Computed values

Compound; Symmetry; Case; measured; Method; Remark; Result
Ir₄La₂GeAs₃; P4̄m2; -; -; r2SCAN; -; "lattice constant a 4.285 angstrom; c lattice constant 10.14 angstrom"
Al4PAsSb2; Amm2; -; -; r2SCAN; -; "lattice constant a 4.153 angstrom; unit-cell edge length b 8.303 angstrom; c lattice constant 11.77 angstrom; crystal density 3.742 g/cc; mean nearest-neighbour distance 2.493 angstrom; Al–neighbour distance averaged over the 4 closest atoms 2.547 angstrom"
Pt₄W; C2/m; nickel substituting for platinum, 1 in 24; -; r2SCAN; -; "lattice constant a 8.802 angstrom; unit-cell edge length b 3.888 angstrom; c lattice constant 6.233 angstrom; average bond length at the dopant site (12 nearest neighbors) 2.734 angstrom; per-atom volume change ΔV/V0 -0.872 %"
NiRu₂W; P4/mmm; gold substituting for nickel, 1 in 8; -; r2SCAN; -; "lattice constant a 3.841 angstrom; c lattice constant 3.657 angstrom; average bond length at the dopant site (12 nearest neighbors) 2.728 angstrom; per-atom volume change ΔV/V0 1.471 %"
Pd₂AsTe; P2₁/c; -; -; r2SCAN; -; "lattice constant a 8.255 angstrom; unit-cell edge length b 6.547 angstrom; c lattice constant 5.883 angstrom; crystal density 8.746 g/cc; mean nearest-neighbour distance 2.573 angstrom; conventional unit cell angle β 97.17 degrees"
ZnNiRhTa; I4̄m2; tungsten substituting for tantalum, 1 in 8; -; r2SCAN; -; "lattice constant a 3.875 angstrom; c lattice constant 7.254 angstrom; average bond length at the dopant site (12 nearest neighbors) 2.663 angstrom; per-atom volume change ΔV/V0 -0.416 %"
Al₄TaTi; Cmcm; -; -; r2SCAN; -; "lattice constant a 3.907 angstrom; unit-cell edge length b 12.17 angstrom; c lattice constant 7.970 angstrom; crystal density 5.902 g/cc; mean nearest-neighbour distance 2.715 angstrom; separation of the closest pair of atoms 2.704 angstrom"
WO3; Pbcm; -; -; HSE06; -; "lattice constant a 3.906 angstrom; unit-cell edge length b 7.660 angstrom; c lattice constant 7.422 angstrom"
Ni₄Pd₂FeMn; P4/mmm; copper substituting for palladium (next to 4 Fe and 8 Ni), under +0.5% of biaxial strain in the (001) plane, 12.5% Cu; -; PBEsol; -; "lattice constant a 3.660 angstrom; c lattice constant 7.093 angstrom; average bond length at the dopant site (12 nearest neighbors) 2.514 angstrom; per-atom volume change ΔV/V0 -0.915 %"
AuBa₈N₂; C2/m; strontium substituting for barium (6-fold site), 12.5% Sr; -; r2SCAN; -; "lattice constant a 16.66 angstrom; unit-cell edge length b 9.507 angstrom; c lattice constant 7.403 angstrom; mean distance between the dopant and the closest atom 2.378 angstrom; per-atom volume change ΔV/V0 -3.241 %"
ordered Ga₀.₅Al₀.₅P; P3m1; indium substituting for aluminum (site 3 of 4), 1 in 16; -; r2SCAN; -; "lattice constant a 3.864 angstrom; c lattice constant 25.44 angstrom; average bond length at the dopant site (4 nearest neighbors) 2.501 angstrom; per-atom volume change ΔV/V0 0.697 %"
CoGdC; P4₂/mmc; boron substituting for carbon, 1 in 8; -; PBEsol; doubtful; "lattice constant a 3.608 angstrom; c lattice constant 6.960 angstrom; average bond length at the dopant site (2 nearest neighbors) 1.844 angstrom; per-atom volume change ΔV/V0 1.152 %"
Sn₃Pb₅SSe₇; Pm; aluminum substituting for tin (next to 2 S and 4 Se), 1 in 6; -; r2SCAN; -; "lattice constant a 7.416 angstrom; unit-cell edge length b 4.392 angstrom; c lattice constant 14.33 angstrom; per-atom volume change ΔV/V0 0.330 %"
SnTi₅; -; slab model of the (100) surface, about 8 Å thick; -; PBEsol; -; "lattice constant a 3.974 angstrom; unit-cell edge length b 12.98 angstrom; mean nearest-neighbour distance 2.741 angstrom; height difference Δz between the highest and lowest atoms 6.457 angstrom"
In₂Si₂O₇; C2/m; silver substituting for indium, 1 in 6; -; HSE06; -; "lattice constant a 6.616 angstrom; unit-cell edge length b 8.654 angstrom; c lattice constant 4.711 angstrom; average bond length at the dopant site (6 nearest neighbors) 2.179 angstrom; per-atom volume change ΔV/V0 -0.093 %"
Tl₂Te; P3̄m1; -; -; r2SCAN; -; "lattice constant a 4.831 angstrom; c lattice constant 5.395 angstrom; crystal density 8.167 g/cc; mean nearest-neighbour distance 3.248 angstrom; Tl–neighbour distance averaged over the 6 closest atoms 3.360 angstrom"
La4Br5Cl; C2/m; -; -; r2SCAN; -; "lattice constant a 18.70 angstrom; unit-cell edge length b 4.072 angstrom; c lattice constant 8.667 angstrom"
tetragonal Cu₃AsS₄; -; -; a = 5.332 Å (luzonite); r2SCAN; -; "lattice constant a 5.260 angstrom; c lattice constant 10.47 angstrom"
GaAgSr₂; P2₁/m; sodium substituting for strontium (next to 4 Ag and 3 Ga), 1 in 16; -; r2SCAN; -; "lattice constant a 6.128 angstrom; unit-cell edge length b 4.639 angstrom; c lattice constant 9.143 angstrom; average bond length at the dopant site (7 nearest neighbors) 3.401 angstrom; per-atom volume change ΔV/V0 -0.593 %"
GaMnVC; P3̄m1; -; -; PBEsol; -; "lattice constant a 2.883 angstrom; c lattice constant 12.49 angstrom"
Sc4CuTe; P21/m; P substituting for Te, 12.5% P; -; r2SCAN; -; "lattice constant a 5.718 angstrom; unit-cell edge length b 6.014 angstrom; c lattice constant 8.010 angstrom; average bond length at the dopant site (9 nearest neighbors) 2.899 angstrom; per-atom volume change ΔV/V0 -1.512 %"
BaSrPt2Ga2; P-3m1; -; -; r2SCAN; -; "lattice constant a 4.348 angstrom; c lattice constant 9.306 angstrom; crystal density 8.225 g/cc; mean nearest-neighbour distance 2.814 angstrom; separation of the closest pair of atoms 2.510 angstrom"
PbN2S2; P212121; -; -; r²SCAN+rVV10; -; "lattice constant a 4.136 angstrom; unit-cell edge length b 7.395 angstrom; c lattice constant 12.78 angstrom"
B2 CoTi; Pm3̄m; chromium substituting for titanium, 1 in 16; -; r2SCAN; -; "lattice constant a 2.981 angstrom; average bond length at the dopant site (8 nearest neighbors) 2.610 angstrom; per-atom volume change ΔV/V0 -0.688 %"